Task: estimate the r2SCAN+rVV10 result for isolated Y atom on defective free-standing ML 1T-HfSe2 (one V_Se, upper Se sublayer) (at the first-order saddle point of the penetration path) (remark: the spin state depends on the k-mesh).
Answer: Hirshfeld moment of Y 0.05 μB and net spin moment 1 μB